DFT results

Compound & Space group & Theory & Minimum site-exchange energy of two unlike atoms [eV] \\
\hline
AgCuHgSnTe4 & I-4 & r2SCAN & 0.10 \\
BiThTe & No. 129 & r2SCAN & 0.39 \\